First-principles data

- BiScO3 (R3c): DFT-HSE06 calculated Eg^dir 4.28 eV
- Tl2PbTe2 (R-3m): DFT-HSE06 calculated Eg^dir 0.93 eV